* orthorhombic In3GaTe2Se2 (F222, No. 22), at 3 GPa: r²SCAN longest distance from Ga to its first shell of neighbours 3.455 Å, change in volume -9.601 %
* monoclinic AgZn2GaO4 (P2/m, No. 10), +1.2% uniaxial strain along [001]: PBEsol longest distance from Ga to its first shell of neighbours 2.045 Å, mean transverse strain -0.558 %
* GaInAsSb (Pmm2), +1% uniaxial strain along [010]: PBE longest distance from Ga to its first shell of neighbours 2.689 Å, mean transverse strain -0.245 %
* monoclinic InGa2AlO6 (Cm, No. 8), +1% uniaxial strain along [001]: PBE longest distance from Ga to its first shell of neighbours 1.917 Å, mean transverse strain -0.339 %